At the DFT-r2SCAN level, WGe2 (space group I4/mmm) shows a magnetization M of 0.00 μ_B/atom.
According to DFT-PBEsol, Ga3 Sb3 Sc10 (space group #189) has a shear modulus of elasticity of 56 GPa and an E-modulus of 137 GPa.
At the DFT-r2SCAN level, Ta4NbB6 (space group Cmmm) shows a width of the photon-energy range with indefinite permittivity of 0.00 eV, a C*ab of 5, a lightness L* of 78, a CIELAB red–green component of 0.00, a CIELAB yellow-blue coordinate b* of 5 and a minimum plasma energy over polarizations of 4.91 eV.
At the HSE06 with spin-orbit coupling level, Ge2 S1 Se1 (space group #11) shows an Eg,dir − Eg (HSE06+SOC) of 0.11 eV and a SOC-induced band gap narrowing (HSE06) of 0.01 eV.
According to DFT-HSE06, Y4C2F (space group Imma) has a density of 4.99 g/cc and an energy relative to competing phases of 49 meV per atom.
According to Boltzmann equation in r2SCAN, CaNb2O6 (space group Pbcn) has a Wigner coherence term as a fraction of the total lattice thermal conductivity at 300 K (r2SCAN, Boltzmann transport) of 14.30 %, a ratio of the largest to the smallest principal lattice thermal conductivity at 300 K calculated with r2SCAN of 1.93, a minimum over directions of the r2SCAN lattice thermal conductivity (LTC) at 300 K of 2.98 W m-1 K-1, a mean relative phonon linewidth at 300 K (r2SCAN) of 2.0 % and a directionally averaged lattice thermal conductivity κL at 300 K from the r2SCAN phonon BTE of 3.96 W m-1 K-1.
According to DFT-r2SCAN, FeB-type YCu (space group Pnma) has a mean atomic volume of 21.5 Å³ per atom.
According to AMSET (on HSE06's bands), Ag2 Cd1 Sn1 Te4 (space group #82) (wavelength: 980, thickness: 1500, diameter: 30, bias: 3, gap: HSE06, bands: hse06) has a μe in the photodiode of 1650.0 cm² V⁻¹ s⁻¹ and a μp in the photodiode of 121.6 cm² V⁻¹ s⁻¹.
At the DFT-HSE06 level, Al1 N1 O1 Zn1 (space group #29) shows a mean atomic volume of 11.1 Å³ per atom.
According to DFT-r2SCAN, the (101) surface of SrPd2Zn2 (space group I4/mmm) has a surface energy γ of 1.01 J/m2.
According to DFT-HSE06, SrGa2Ge2O8 (space group P21/c) has a calculated direct gap Eg^dir of 5.16 eV, a density of 4.28 g/cc and an energy relative to competing phases of -36 meV per atom.
At the Boltzmann equation in the hybrid HSE06 level, Mg5 N4 Zn1 (space group #59) shows a ratio of coherences' conductivity κC to total lattice thermal conductivity at 300 K (Boltzmann equation, HSE06) of 9.26 %, a HSE06 Boltzmann-transport lattice thermal conductivity anisotropy (highest/lowest direction) at 300 K of 1.51, a smallest principal value of the HSE06 BTE lattice thermal conductivity tensor at 300 K of 5.28 W m-1 K-1, a HSE06 mean relative line width of the phonon modes at 300 K from the Peierls-Boltzmann equation of 2.43 % and an orientation-averaged phonon thermal conductivity at 300 K calculated with the HSE06 hybrid functional of 6.92 W m-1 K-1.
According to r2SCAN with independent particles and HSE06's gap, at 589 nm, Bi1 O3 Rb3 (space group #198) has a birefringence at 589 nm (if below the direct band gap) of 0.000 and an index of refraction at λ = 589 nm (if hν is below the direct bandgap) of 1.84.
According to DFT-r2SCAN, Ca2 Ir1 O6 Pt1 (space group #12) has a magnetization M of 0.00 μ_B/atom.
According to HSE06, on the structure from r2SCAN, Ge1 O8 Si3 (space group #154) has a HSE06 electronic dielectric constant of 2.45.
At the vdW-DF-cx level, trigonal BaSi2 (space group P-3m1) shows a density of 4.31 g/cc, an energy relative to competing phases of -14 meV per atom and a density of states at the Fermi level of 0.31 per eV per atom. As measured, it has a density of 4.26 g/cm³ (high-pressure form, EuGe2 type).
At the Meep, on r2SCAN level, Sb1 Sc6 Se4 (space group #12) shows a polarization extinction ratio (PER) of the wire grid at 365 nm of 17.3 dB and a 365 nm transmittance as a wire-grid polarizer of 66 %.
According to DFT-r2SCAN, Ti8Al (space group I4/mmm) has a mean atomic volume of 17.1 Å³ per atom.
According to DFT-r2SCAN, a C4 Er3 Ru1(001) slab (space group #71) has an electron work function of 2.17 eV.
At the DFT-r2SCAN level, a cubic Laves phase ScNi2(211) slab (spin-paired calculation) shows a surface energy γ of 2.10 J/m2.
At the DFT-r2SCAN level, NbSi (space group Cmcm) shows a density of 6.55 g/cc, an energy relative to competing phases of 40 meV per atom, a cohesive energy per atom of 6.15 eV atom⁻¹ and a density of states at the Fermi level of 0.51 per eV per atom.
At the DD-r2SCANH with spin-orbit coupling level, bixbyite indium(III) oxide shows an Eg^dir − Eg (DD-r2SCANH) of 0.00 eV.
At the HSE06, with r2SCAN's spin-orbit correction level, lead uranate (space group #57) shows a calculated band gap energy Eg of the photodiode material of 2.83 eV.
According to DFT-r2SCAN, Cu1 Hf1 Rb1 Te3 (space group #62) (temperature: 300, grain: 20) has a c-axis κ_lat at 300 K from first-principles Boltzmann transport (r²SCAN) of 0.33 W m-1 K-1.
According to r2SCAN+U, VSiO3 (space group C2/c) has an enthalpy of formation of -2.74 eV atom⁻¹.
At the DD-r2SCANH with spin-orbit coupling level, Ba1 Mg1 Te2 (space group #62) shows a calculated bandgap energy of 2.27 eV.
According to DFT-r2SCAN, Sc4GeTe4 (space group C2/m) (remark: without scattering by electrons) has a lattice thermal conductivity along the a axis at 300 K from the Boltzmann transport equation with r2SCAN of 3.88 W m-1 K-1, a r2SCAN lattice thermal conductivity κL in the b direction at 300 K from the phonon Boltzmann equation of 6.25 W m-1 K-1, a c-axis κ_lat at 300 K from first-principles Boltzmann transport (r²SCAN) of 3.81 W m-1 K-1, a directionally averaged lattice thermal conductivity κl at 300 K for a monoisotopic composition (Peierls–Boltzmann equation, r2SCAN) of 4.74 W m-1 K-1 and a largest principal value of the r2SCAN BTE lattice thermal conductivity tensor at 300 K of 6.25 W m-1 K-1.
At the BSE on r2SCAN level, monoclinic dinitrogen tetroxide (space group #14) shows a linear dichroism at the O 1s absorption edge of 6.56 Mb and a BSE core-exciton binding energy of the first O K-edge peak of 5.5 eV.
According to the Boltzmann equation for a metal (r2SCAN, scaled by Ziman's formula, with PBEsol's spin-orbit correction), C2 Hf3 N1 (space group #164) has a Ziman resistivity ρe-ph at T = 77 K (r²SCAN plus SOC correction, if any) of 0.94 micro-ohm cm.
At the DFT-r2SCAN level, Ag3 In1 Rb2 (space group #51) shows a mean atomic volume of 30.1 Å³ per atom.
At the DFT-r2SCAN level, Ag3 Ga1 Sc4 (space group #229) shows a magnetization M of 0.00 μ_B/atom.
At the DFT-r2SCAN level, ZnWN2 (space group P63/mmc) shows an enthalpy of formation of -0.41 eV atom⁻¹.